According to ωB97X-D3(BJ), the transition state of the gas-phase protolysis Co(CH2CHCH2)(CO)3 + (CH3)2NNH2 → Co(CH3N(CH3)NH)(CO)3 + CH3CHCH2 (singlet path) has a magnitude of the imaginary vibrational frequency of 1488 cm⁻¹ and a Hirshfeld partial charge summed over the first reactant's atoms of -0.06 e. According to ωB97X-D3(BJ), the transition state of the gas-phase protolysis Sn(N(CH3)2)4 + N2H4 → Sn(N(CH3)2)3(NH2NH) + HN(CH3)2 (along the singlet reaction coordinate) has a magnitude of the imaginary vibrational frequency of 1250 cm⁻¹ and a Hirshfeld partial charge summed over the first reactant's atoms of 0.05 e. At the ωB97X-D3(BJ) level, the transition state of the gas-phase abstraction RhH(CO)4 + O → Rh(CO)4 + OH (triplet path) shows a magnitude of the imaginary vibrational frequency of 54 cm⁻¹, a Hirshfeld partial charge summed over the first reactant's atoms of 0.02 e and an excess of spin-up over spin-down electrons on the first reactant's atoms of 0.11. At the ωB97X-D3(BJ) level, the first-order saddle point on the gas-phase protolysis pathway from SiClF(CH3)2 + HF to SiClF2CH3 + CH4 (along the singlet reaction coordinate) shows a magnitude of the imaginary vibrational frequency of 935 cm⁻¹, a bond length d_Si–H of the additional bond between the two reacting species of 1.80 angstrom, a Si-H Mayer bond order (extra bond between the reactants) of 0.15 and a Hirshfeld partial charge summed over the first reactant's atoms of 0.08 e.